Simulation summary

compound & case & method & remark & areal density of contacts from the film's Al to the electrode's O [per nm²] & shortest length of contacts from the film's Al to the electrode's O [Å] & mean length of contacts from the film's Al to the electrode's O [Å] & areal density of contacts from the film's Sc to the electrode's O [per nm²] & shortest length of contacts from the film's Sc to the electrode's O [Å] & mean length of contacts from the film's Sc to the electrode's O [Å] \\
\hline
shorted MIM capacitor with a wurtzite Al0.67Sc0.33N(0001) layer and SrNbO3(001) electrodes (SrO termination) & 8 cation planes thick, ordered alloy with zigzag chains of the rarer cation, cubic perovskite SrNbO3 strained to fit the film, abrupt single-domain model, at the interface that the polarization points toward & r2SCAN+rVV10 & not checked against measurements; an electrode reconstructed & 4.8 & 1.79 & 1.79 & 1.2 & 1.96 & 1.96 \\